First-principles data

Q: What does r2SCAN+rVV10 give for the reaction P-O + HF → P-F + H-O of one molecule with one P-O bond in P-doped silica glass (PSG, atomic P/Si = 1/8, Si<sub>32</sub>P<sub>4</sub>O<sub>74</sub> supercell) (at one 1.58 Å bond picked for a low transition state, with the attacked P bonded to 4 O, and the leaving O to 1 P and 1 Si at an angle of 137° to the bond, at the transition state) (remark: the glass is a bond-switching model; other bonds change too; the highest of 2 saddles; the H passes by way of another atom; a higher saddle may lie on the way)?
A: The partial charge of the attacked phosphorus from Bader analysis is 3.77 e, the leaving O Bader charge is -1.52 e, the QTAIM charge of the molecule's F atom is -0.81 e and the Bader charge of the transferred hydrogen is 0.68 e.